We ran RPBE on H diffusion along the Σ5(310)[001] symmetric tilt GB in bcc W (remark: the same calculation in r2SCAN missed its lab check) and found that its Em(H_i) along [001] is 0.35 eV and its Em(H_i) along [1-30] is 0.61 eV.